Calculated properties

## tetragonal MoSn4 in I-42m, No. 121
DFT-LDA results
remark: doubtful: it includes the strain energy of another functional's geometry
ΔHf: 0.1 eV atom⁻¹

## PbHg4S5 in I4/mmm
DFT-LDA results
theoretical E_gap: 0.0 eV

## cubic perovskite strontium ferrate(IV), +2% biaxial (001) strain at constant perpendicular cell length
PBEsol+DMFT results
max. long-lived d moment (PM state): 3.761 μ_B
largest unscreened (instantaneous) d-shell local moment: 3.921 μ_B

## orthorhombic AuCu7Pt in Imm2, No. 44, biaxially strained by +0.8% in the (100) plane
r2SCAN meta-GGA results
DOS within ~0.2 eV of EF: 0.309 states/eV per atom
total energy per atom referenced to zero strain: 0.976 meV/atom
average in-plane stress (tensile positive): 1.859 GPa

## monoclinic Co6FeGa3 in P2_1/m, No. 11, [100] axis strained uniaxially by -3%
DFT (PBEsol) results
DOS within ~0.4 eV of EF: 0.875 states/eV per atom
DOS spin polarization near EF: -44.34 %
maximum local spin moment: 2.763 μ_B
total energy per atom referenced to zero strain: 7.306 meV/atom
uniaxial stress (+ tensile, − compressive): -6.391 GPa

## rhombohedral Co2NiSi2 in R3m, No. 160
PET-OMat-S (machine-learned potential) results
ΔHf: -0.4 eV atom⁻¹

## monoclinic Ba2O5Sc2 in C2/m, No. 12, at the lattice parameters of Sr2Sc2O5
DFT-LDA results
average electron effective mass: 0.73 m0

## orthorhombic CoIr2Ru in Pmmm, No. 47, up-up-down spin configuration
MS0 results
DOS within ~0.4 eV of EF: 0.855 states/eV per atom
DOS spin polarization near EF: -1.05 %
maximum local spin moment: 1.669 μ_B

## orthorhombic CoHf4Ru3 in Pmmm, No. 47, biaxially strained by +1% in the (001) plane
DFT (PBEsol) results
DOS within ~0.2 eV of EF: 0.545 states/eV per atom
DOS spin polarization near EF: 22.14 %
maximum local spin moment: 0.488 μ_B
total energy per atom referenced to zero strain: 3.154 meV/atom
average in-plane stress (tensile positive): 3.094 GPa

## tetragonal CuPdZr2 in P4/mmm, No. 123, [110] axis strained uniaxially by +1%
DFT (PBEsol) results
DOS within ~0.2 eV of EF: 1.054 states/eV per atom
avg. Fermi velocity vF: 3.508 10⁵ m/s
total energy per atom referenced to zero strain: 0.496 meV/atom
uniaxial stress (+ tensile, − compressive): 0.876 GPa

## C6HBr2N3O6 in C2, at 3 GPa
rVV10 results
theoretical E_gap: 2.0 eV

## tetragonal Ge2Mg in I4/mmm, No. 139
DFT-LDA results
mean atomic volume: 19 Å3/atom

## Pb2MgZnSe4 in Pmmm
r2SCAN meta-GGA results
mean atomic volume: 25 Å3/atom

## CuAl2-type iron digermanide
WC results
net magnetic moment μ: 0.4 μ_B/atom

## monoclinic GeMg2O6Ti in C2/m, No. 12
MACE-MPA-0 (machine-learned potential) results
Hill shear modulus: 54.12 GPa
isotropic Young's modulus in the Voigt–Reuss–Hill (VRH) scheme: 146.2 GPa
νH: 0.351
isotropic aggregate VP: 7.216 km/s
vt (polycrystal): 3.459 km/s
Debye temperature from elastic wave velocities: 542.4 K

## L12 AuNi3
EAM (force field) results
Hill shear modulus: 49.67 GPa
isotropic Young's modulus in the Voigt–Reuss–Hill (VRH) scheme: 133.8 GPa
second-order elastic constant C11: 182.9 GPa
second-order elastic constant C12: 127.2 GPa
second-order elastic constant C44: 73.12 GPa
νH: 0.347

## monoclinic Co2Nb3Rh in Cm, No. 8, pressurized to 6 GPa
optPBE-vdW results
mean atomic volume: 14 Å3/atom

## monoclinic ordered Ga0.375Al0.625As in Cm, No. 8, Cm ordering, 58% unlike pairs
r2SCAN meta-GGA results
ρ: 4.289 g cm⁻³
average nearest-neighbour interatomic distance: 2.455 angstrom
lattice constant a: 13.90 angstrom
b: 8.025 angstrom
c lattice constant: 6.948 angstrom
conventional unit-cell parameter β: 109.4 deg

## AuAgCl5 in C2/m
HSE06 hybrid DFT results
theoretical E_gap: 0.0 eV

## MgAgAs-type GePtTi, [110] axis strained uniaxially by -0.75%
rSCAN results
mean atomic volume: 17 Å3/atom

## orthorhombic AlAs2In2P in Imm2, No. 44
DFT (PBEsol) results
ΔHf: -0.3 eV atom⁻¹

## monoclinic BaSr2Te4Zn in P2/m, No. 10
HSE06 hybrid DFT results
theoretical min. direct gap: 1.221 eV
hole effective mass (harmonic mean over directions): 0.330 m0

## Ca2MnO3 in Immm
OFR2 results
maximum local spin moment: 4.421 μ_B

## ZrIrSi in Pnma
r2SCAN meta-GGA results
B0: 215 GPa

## orthorhombic AlGaNiY in Cmc2_1, No. 36
r2SCAN meta-GGA results
lattice constant a: 4.026 angstrom
b: 10.27 angstrom
c lattice constant: 6.740 angstrom
ρ: 5.821 g cm⁻³
average nearest-neighbour interatomic distance: 2.545 angstrom

## trigonal AlAs3Ga3P in P3m1, No. 156, biaxially strained by +2% in the (10-10) plane
DFT (PBEsol) results
mean atomic volume: 23 Å3/atom

## monoclinic tungsten trisulfide in P2_1/c, No. 14
DFT (PBEsol) results
mean atomic volume: 24 Å3/atom

## hexagonal RbS2Yb in P6_3/mmc, No. 194
DFT (PBEsol) results
remark: without LO-TO splitting
highest phonon wavenumber at q = 0 (without LO–TO splitting): 289 cm^-1

## tetragonal Hg2LiMg3 in P4/mmm, No. 123
r2SCAN+D3(BJ) results
theoretical E_gap: 0.0 eV

## cubic Cl6Fr2KSc in Fm-3m, No. 225
HSE06 hybrid DFT results
theoretical min. direct gap: 5.713 eV
optical transition energy (median): 11.60 eV

## monoclinic F2H4K3Rb3 in C2, No. 5
vdW-DF2 results
hole effective mass (harmonic mean over directions): 1.592 m0

## rhombohedral Bi6NbO12 in R-3, No. 148
SevenNet-l3i5 (machine-learned potential) results
mean atomic volume: 16 Å3/atom